Simulation summary

substitutional Mg at the Ti site 0.8 Å below the Si/Ti-terminated TiSi(210) surface (axes b < c < a) was studied in r2SCAN+rVV10 on rescaled rev-vdW-DF2 geometries (remark: the same calculation in rev-vdW-DF2 missed its lab check on pure metals), where its substitution energy (Mg taken from solid Mg, Ti returned to solid Ti) equals 1.49 eV and its segregation energy (from the like site 5.1 Å deep, negative if this site is favored) equals -0.97 eV.

Pd in place of one Rh atom in the top plane of the Rh(111) surface was studied in RPBE on rescaled rev-vdW-DF2 geometries (remark: the same calculation in rev-vdW-DF2 missed its lab check on pure metals), where its substitution energy (Pd taken from solid Pd, Rh returned to solid Rh) equals -0.17 eV and its segregation energy (from the like site 4.3 Å deep, negative if this site is favored) equals -0.48 eV.

Within r2SCAN+rVV10 on rescaled rev-vdW-DF2 geometries, a single substitutional Ag impurity in the surface plane of Mo(111) (remark: the same calculation in rev-vdW-DF2 missed its lab check on pure metals) is found to have a substitution energy (Ag taken from solid Ag, Mo returned to solid Mo) of -0.12 eV and a segregation energy (from the like site 5.2 Å deep, negative if this site is favored) of -2.47 eV.

Within RPBE on rescaled rev-vdW-DF2 geometries, substitutional In at the Ti site 5.1 Å below the Si/Ti-terminated Ti5Si3(0001) surface (remark: the same calculation in rev-vdW-DF2 missed its lab check on pure metals) is found to have a substitution energy (In taken from gaseous InH3 minus 3/2 H2, Ti returned to solid Ti) of 0.21 eV.

substitutional V on the Zr site in amorphous Cu50Zr50 (mean over sites) was studied in RPBE on r2SCAN geometries (remark: not checked against measurements; a learned potential made the glass; only 1 site gave a value), where its substitution energy (against bulk V and bulk Zr) equals 0.76 eV.

Rh substituting for one Al atom at a depth of 4.0 Å in Al-terminated Al3Ti(110) (Rh relaxes off the site) was studied in BEEF-vdW on rescaled rev-vdW-DF2 geometries (remark: the same calculation in rev-vdW-DF2 missed its lab check on pure metals), where its substitution energy (Rh taken from solid Rh, Al returned to solid Al) equals 0.46 eV.

Within RPBE on r2SCAN geometries, substitutional Mg on the Ta site in amorphous Ta39Al14N47 (mean over sites) (remark: not checked against measurements; a learned potential made the glass) is found to have a substitution energy (against bulk Mg and bulk Ta) of 0.42 eV.

Within BEEF-vdW on rescaled rev-vdW-DF2 geometries, Pd in place of one Si atom 1.9 Å below the Si-terminated NbSi2(10-12) surface (remark: the same calculation in rev-vdW-DF2 missed its lab check on pure metals) is found to have a substitution energy (Pd taken from solid Pd, Si returned to solid Si) of 1.28 eV and a segregation energy (from the like site 4.1 Å deep, negative if this site is favored) of -0.26 eV.

substitutional Zr on the Ta site in amorphous Cu50Ta50 (mean over sites) was studied in RPBE on r2SCAN geometries (remark: not checked against measurements; a learned potential made the glass; only 2 sites gave a value), where its substitution energy (against bulk Zr and bulk Ta) equals -0.03 eV.

Within RPBE on rescaled rev-vdW-DF2 geometries, Ru in place of one Ti atom 1.0 Å below the Si-terminated C49-TiSi2(021) surface (axes a < c < b) (remark: the same calculation in rev-vdW-DF2 missed its lab check on pure metals; the real surface would probably be partly covered by its own adatoms) is found to have a substitution energy (Ru taken from solid Ru, Ti returned to solid Ti) of 0.35 eV and a segregation energy (from the like site 4.5 Å deep, negative if this site is favored) of -1.28 eV.

Ir substituting for one Si atom at a depth of 1.4 Å in Si-terminated RhSi(011) (MnP structure) (axes b < a < c) was studied in BEEF-vdW on rescaled rev-vdW-DF2 geometries (remark: the same calculation in rev-vdW-DF2 missed its lab check on pure metals), where its substitution energy (Ir taken from solid Ir, Si returned to solid Si) equals 3.02 eV and its segregation energy (from the like site 4.2 Å deep, negative if this site is favored) equals -0.53 eV.

Within RPBE on rescaled rev-vdW-DF2 geometries, substitutional Pd at a lattice site 3.9 Å below the stepped Ru(10-15) surface (remark: the same calculation in rev-vdW-DF2 missed its lab check on pure metals) is found to have a substitution energy (Pd taken from solid Pd, Ru returned to solid Ru) of 0.51 eV.

Within rev-vdW-DF2, tin replacing one silicon atom 2.3 Å beneath the tetragonal MoSi2(110) surface terminated by molybdenum and silicon (remark: this method missed its lab check on pure metals) is found to have a substitution energy (Sn taken from solid α-Sn, Si returned to solid Si) of 2.07 eV and a segregation energy (from the like site 4.5 Å deep, negative if this site is favored) of 0.08 eV.

substitutional Rh at the Ru site 2.1 Å below the Al/Ru-terminated RuAl(110) surface was studied in r2SCAN+rVV10 on rescaled rev-vdW-DF2 geometries (remark: the same calculation in rev-vdW-DF2 missed its lab check on pure metals; the slab may have a lower magnetic state), where its substitution energy (Rh taken from solid Rh, Ru returned to solid Ru) equals -1.01 eV and its segregation energy (from the like site 4.2 Å deep, negative if this site is favored) equals 0.05 eV.

Ga on Hf's site in amorphous Hf41Si11N48 (mean over sites) was studied in DFT (r2SCAN) (remark: not checked against measurements; a learned potential made the glass), where its substitution energy (against bulk Ga and bulk Hf) equals 3.11 eV.

the Ir_Pd defect 2.3 Å below the Pd(111) surface was studied in BEEF-vdW on rescaled rev-vdW-DF2 geometries (remark: the same calculation in rev-vdW-DF2 missed its lab check on pure metals), where its substitution energy (Ir taken from solid Ir, Pd returned to solid Pd) equals 0.51 eV and its segregation energy (from the like site 4.5 Å deep, negative if this site is favored) equals 0.03 eV.